Calculations on Nb-site Zn in hexagonal NbAu2 [P6/mmm] (1 out of 9) with r2SCAN (remark: doubtful) yield a substitution energy of 1.01 eV.